Calculated properties

Within MACE-MPA-0 (machine-learned potential), InNi2Sn5Sr2 (Amm2) is found to have a maximum zone-centre vibrational frequency of the computational cell of 212.1 cm^-1 and an enthalpy of mixing ΔH_mix from the I4mm end members SrNiSn3 and SrNiIn3 of -6.249 meV/atom.
Within hybrid DFT (HSE06), ordered Cs3AuI1.5Br0.5 (C2) is found to have a maximum zone-centre vibrational frequency of the computational cell of 69.48 cm^-1 and an enthalpy of mixing ΔH_mix from the Immm end members Cs3AuI2 and Cs3AuBr2 of 2.106 meV/atom.
Within hybrid DFT (HSE06), GaSbTa2O8 (P2) is found to have a maximum zone-centre vibrational frequency of the computational cell of 862.4 cm^-1.
Au3KNa2PSb (R3m) was studied in hybrid DFT (HSE06), where its maximum zone-centre vibrational frequency of the computational cell equals 332.6 cm^-1 and its enthalpy of mixing ΔH_mix from the R-3m end members KNa2Au3P2 and KNa2Au3Sb2 equals 8.340 meV/atom.